Calculated properties

r2SCAN with HSE06 band edges run on zinc-blende gallium monoarsenide, substitutional platinum impurity at the gallium site (remark: further charges may be stable) finished: N_unpaired (q = +1) = 0.00, N_unpaired (q = 0) = 1, N_unpaired (q = -2) = 1
r2SCAN with HSE06 band edges run on Zn3BeSe4 (zinc beryllium selenide) (No. 215), interstitial selenium finished: N_unpaired (q = +2) = 0.00, N_unpaired (q = +1) = 1, N_unpaired (q = 0) = 0.00, N_unpaired (q = -2) = 0.00
r2SCAN+rVV10 with HSE06 band edges run on β-germanium disulphide, substitutional phosphorus impurity at the sulfur site, at (0.07, 0.17, 0.6) on a 4e lattice site finished: N_unpaired (q = +1) = 0.00, N_unpaired (q = 0) = 1, N_unpaired (q = -1) = 0.00
r2SCAN with HSE06 band edges run on dilithium cyanamide (No. 139), substitutional magnesium impurity at the lithium site (remark: further charges may be stable) finished: N_unpaired (q = +1) = 0.00, N_unpaired (q = 0) = 1
r2SCAN with HSE06 band edges run on TiSnO4 (titanium tin oxide) (No. 109), substitutional aluminum impurity at the tin site finished: N_unpaired (q = +1) = 0.00, N_unpaired (q = 0) = 1, N_unpaired (q = -1) = 0.00
r2SCAN with HSE06 band edges run on Cs3B6H12Se4Br (P63mc), Se vacancy, site 2b at 1/3 2/3 0.28 (remark: further charges may be stable) finished: N_unpaired (q = +1) = 1, N_unpaired (q = 0) = 0.00
r2SCAN with HSE06 band edges run on yttrium aluminium monoclinic (Y4Al2O9), substitutional cobalt impurity at the yttrium site, at (0.28, 0.09, 0.81) on a 4e lattice site finished: N_unpaired (q = +2) = 2, N_unpaired (q = +1) = 3, N_unpaired (q = 0) = 4, N_unpaired (q = -1) = 3, N_unpaired (q = -2) = 2, N_unpaired (q = -3) = 1
r2SCAN with HSE06 band edges run on Mg2PN3 (Cmc21), interstitial Li (remark: further charges may be stable) finished: N_unpaired (q = +1) = 0.00, N_unpaired (q = 0) = 1